formula & symmetry & system & method & remark & result \\
\hline
monoclinic HfO$_2$(001) film on an amorphous SiO$_2$ substrate & - & O atom (bonded to 1 Si at 1.64 Å and 2 Hf at 2.17 to 2.27 Å; 2.1 Å from the defect's centre; 0.1 Å into the monoclinic HfO2 from the interface) at an O vacancy (charge +2; 0.7 Å into the monoclinic HfO2 from the interface) in a stack & r2SCAN ΔSCF on HSE06 geometries & atoms' shifts narrowly missed their lab check; one small model of the interface & core-level O 1s binding-energy shift (relative to the same atom without the defect) 1.36 eV \\
bare wurtzite ZnO(10-10) & - & ordered monolayer of the thiol C12H23F3S (R-SH → RS* + H*, R = 12,12,12-trifluorododecyl, H* on a surface anion), 2.39 molecules per nm², 2 per cell & rev-vdW-DF2 & this kind of calculation missed its lab check; such changes were mostly too negative & change in work function on coating (the step in the vacuum level, with no band bending) -0.74 eV \\
CH3N(CH)CH3 adsorbed on Al-terminated D023-ZrAl3(110) & - & - & rev-vdW-DF2 & - & net Bader charge on the adsorbate -1.41 e; work function change on adsorption (one adsorbate per 1.47 nm²) -0.47 eV; highest harmonic wavenumber of the adsorbate 3016 cm-1 \\
quartz (silica) & P3$_2$21, trigonal & Cd substituting for Si (Cd$_{\mathrm{Si}}$), charge +2, spin 2, about C2 symmetry, nucleus: O with 2 Si at 1.59 to 1.64 Å, 2.48 Å from the atom with the most spin, mean of 2 alike & PBEsol on HSE06 geometries & a lower, rearranged state exists; the ground state is unsure & isotropic ¹⁷O hyperfine coupling a -0.20 MHz; axial ¹⁷O hyperfine coupling b (A∥ = a + 2b) -3.86 MHz; quadrupole coupling eQVzz/h of ¹⁷O -4.53 MHz; net spin on the atom (in its Voronoi cell) 0.093 electrons \\
SiH$_3$N(CH$_3$)$_2$/N(CH$_3$)$_2$-covered δ-Ni$_2$Si(100) (b < a < c, Ni-terminated, 3.8 N(CH$_3$)$_2$/nm²) & - & in-plane cell area 1.05 nm² & r2SCAN+rVV10//rev-vdW-DF2 & a rough estimate, and no saddle; the path's top lies elsewhere & energy to press the molecule through the layer, relative to the gas 0.12 eV \\
slab model of the orthorhombic Pca21 ZrO$_2$ (011) surface (free-standing, 4 cation layers) & - & polarization along c, per 38 Å² cell: 3 H$_2$O on each side, 1 H⁺ removed from the positive side and added to the negative side & one-shot HSE06 on r2SCAN+rVV10 orbitals and geometries & not checked against measurements; some molecules are loosely bound and turn easily; sensitive to the arrangement of H; the k-mesh can miss a band edge & electron affinity (from the bulk band edge, polarization's positive face) 1.31 eV \\
magnesium oxide & - & B substituting for Mg (B$_{\mathrm{Mg}}$), charge 0, C3v symmetry, atom: the defect's B, with 3 O and 3 Mg as neighbours & DFT (r2SCAN) & - & single-atom (Einstein) wavenumber (stiffest axis, with all other atoms held) 681 cm-1; single-atom (Einstein) wavenumber (middle axis, with all other atoms held) 642 cm-1; single-atom (Einstein) wavenumber (softest axis, with all other atoms held) 640 cm-1 \\
the reaction Hf(CH3)2Cp2* + H* → Hf(CH3)Cp2* + CH4* on Si-terminated HfSi(210) (axes b < c < a) & - & - & RPBE//rev-vdW-DF2 & the saddle is only one stage's, and another may be higher; DFT didn't follow the whole path & activation barrier from the separately adsorbed reactants 1.51 eV \\
gaseous GeH3(NHMe) & - & name: (methylamino)germane & binary-encounter-Bethe (BEB) theory on G0W0 levels//ωB97X-D3(BJ) & not checked against measurements & electron-impact ionization rate coefficient (Maxwellian electrons, kT = 2 eV) 2.8e-16 m³/s; electron-impact ionization rate coefficient (Maxwellian electrons, kT = 3 eV) 2.2e-15 m³/s; electron-impact ionization rate coefficient (Maxwellian electrons, kT = 5 eV) 1.5e-14 m³/s; electron-impact ionization rate coefficient (Maxwellian electrons, kT = 10 eV) 7.5e-14 m³/s \\
niobium trialuminide & I4/mmm, tetragonal & one He atom captured by the Nb monovacancy & PBEsol on rescaled r2SCAN geometries & not checked against measurements & log10 of the vacancies per host atom needed to trap half of the He (100 °C) -37.7; log10 of the vacancies per host atom needed to trap half of the He (400 °C) -21.2; log10 of the vacancies per host atom needed to trap half of the He (800 °C) -13.5 \\
the reaction N2H4* → NH2NH* + H* on Ir(211) precovered with 1.6 acac per nm² & - & 1.82 nm² cell, acac: acetylacetonate & RPBE//rev-vdW-DF2 & the layer has a lower arrangement that the search missed; the layer rearranges into a lower form than its reference; the search may have missed a lower arrangement of the layer; any barrier to entering the layer is left out & energy of the transition state relative to the gas-phase reactant -0.62 eV \\
AlN(0001), with NH2 on three in four of the top Al atoms and NH3 on the rest, then modified (NH2 replaced by F: 1.0 per nm²) & - & recoil ejection of AlF from the surface, outward-normal kick to AlF (3× Al-N surface bonds, Al at −2.52 Å relative to the highest atom), 1.00 nm² cell area, 0 K, one trajectory, 15.69 eV recoil, fragment comprising the kicked atoms and ligands that remained bound to them, less any that dissociated & r2SCAN molecular dynamics & may be off, as the trajectory didn't conserve energy well & force pulling the departing fragment back (at 90.61 fs) 1.59 eV/Å; force pulling the departing fragment back (at 175.72 fs) -1.49 eV/Å; force pulling the departing fragment back (at 211.72 fs) -0.78 eV/Å; force pulling the departing fragment back (at 236.56 fs) 0.68 eV/Å; force pulling the departing fragment back (at 265.68 fs) 3.58 eV/Å \\
m-hafnia & - & La-F pair (La$_{\mathrm{Hf}}$–F$_{\mathrm{O}}$), charge -1, spin 1/2, on the O site with 3 Hf at a mean 2.08 Å, about C1 symmetry, nucleus: O with 4 Hf at 2.12 to 2.29 Å, 2.12 Å from the atom with the most spin & hybrid DFT (HSE06) & this charge is never the stable one & principal ¹⁷O hyperfine value (smallest in size) 2.54 MHz; principal ¹⁷O hyperfine value (middle in size) 3.98 MHz; principal ¹⁷O hyperfine value (largest in size) -18.2 MHz; core-polarization part of the isotropic ¹⁷O hyperfine coupling 4.12 MHz \\
HfZrO4 & Pc & Mg on Hf's site next to a vacancy of O, polar orthorhombic phase, Hf and Zr in alternate (001) planes, charge -1, spin 1/2, on the O site with 2 Hf and 1 Zr at a mean 2.11 Å, about C1 symmetry, nucleus: O with 2 Hf at 2.12 to 2.24 Å and 2 Zr at 2.15 to 2.23 Å, 2.23 Å from the atom with the most spin & DD-PBE0 on HSE06 geometries & - & isotropic ¹⁷O hyperfine coupling a -11.1 MHz; axial ¹⁷O hyperfine coupling b (A∥ = a + 2b) -1.26 MHz; quadrupole coupling eQVzz/h of ¹⁷O -1.32 MHz; net spin on the atom (in its Voronoi cell) 0.010 electrons \\
interstitial oxygen near the interface between amorphous Al$_2$O$_3$ and the underlying amorphous InGa$_3$Zn$_2$O$_8$ & - & 1.9 Å into the amorphous InGa3Zn2O8 from interface 1, bonded to 2 Ga + 1 Zn at charge +1, bonded to 1 Ga + 1 In + 1 Zn at charge -2 & DFT (r2SCAN) & one site in one model; the glass itself may hold the carrier; the defect moves or rebonds away from this site; the same calculation in HSE06 missed its lab check & transition level above valence band of amorphous InGa3Zn2O8 (+1/0) 0.66 eV \\
amorphous In-Zn-O with In:Zn = 1:5 & - & O atom (bonded to 1 In and 3 Zn; 2.41 Å from the defect) at interstitial H (charge -1; as H on metal; nearest metals Zn at 1.6 Å, Zn at 1.6 Å, Zn at 2.6 Å, Zn at 2.7 Å and Zn at 2.9 Å) & HSE06 on r2SCAN geometries & such values missed their lab check; a learned potential made the glass; the structure isn't a minimum in HSE06; usually not the lowest form at this charge; includes a lasting rearrangement of the glass & quadrupole coupling C_Q of ¹⁷O 5.77 MHz \\